{"formula": "triclinic ZrIn₂BaSe₆", "sg": "P1̄, No. 2", "xc": "r2SCAN", "calculated minimum direct band gap [eV]": 1.86}
{"formula": "tetragonal Cu₄SO₄Se", "sg": "P4/n, No. 85", "xc": "r2SCAN+rVV10", "net magnetic moment μ [Bohr magnetons per atom]": 0.00}
{"formula": "orthorhombic bismuth(III) oxide", "sg": "Ama2, No. 40", "xc": "r2SCAN", "calculated density [g/cc]": 7.71, "energy above the lowest-energy combination of other phases [meV per atom]": 49, "cohesive energy [eV/atom]": 3.82, "lab value": "Bi2O3 (P21/c): cohesive energy 1735.6 kJ/mol (298 K, enthalpy of atomisation at 298.15 K); Bi2O3 (bismite, P21/c): density 9.2 g/cm³ (298 K)"}
{"formula": "Sc3MoO6", "sg": "Ia-3", "xc": "r2SCAN+U", "net magnetic moment μ [Bohr magnetons per atom]": 0.00}
{"formula": "monoclinic Y₆S₁₁", "sg": "P2/c, No. 13", "xc": "r2SCAN+rVV10", "calculated density [g/cc]": 4.09, "cohesive energy [eV/atom]": 5.58}
{"formula": "LiMnPtSn", "sg": "F-43m", "xc": "r2SCAN", "bulk modulus [GPa]": 111}
{"formula": "MgV2O3", "sg": "P-3m1", "xc": "r2SCAN+U", "calculated E_g [eV]": 2.43}
{"formula": "rhombohedral Co₂Fe₅ (0001)", "sg": "R3̄m, No. 166", "xc": "r2SCAN", "surface energy γ [J/m²]": 2.84}
{"formula": "rhombohedral NiCuO₃ (011̄2)", "sg": "R3̄, No. 148", "xc": "r2SCAN", "surface energy γ [J/m²]": 1.02}
{"formula": "orthorhombic NiSi₃", "sg": "Cmcm, No. 63", "xc": "r2SCAN", "calculated E_g [eV]": 0.00}
{"formula": "alpha-iron(III) fluoride", "case": "start: HSE06", "xc": "G0W0 from HSE06", "HSE06+G0W0 band gap [eV]": 7.97, "G0W0/HSE06 lowest spin-allowed direct bandgap [eV]": 7.99, "spin splitting of the conduction band edge (HSE06+G0W0) [eV]": 0.00, "valence band edge spin splitting (HSE06+G0W0) [eV]": 0.00}
{"formula": "rhombohedral AlGaO₃", "sg": "R3̄, No. 148", "xc": "Slack's formula on r2SCAN's elastic constants", "lattice thermal conductivity at room temperature from the Slack model [W/(m K)]": 23.4}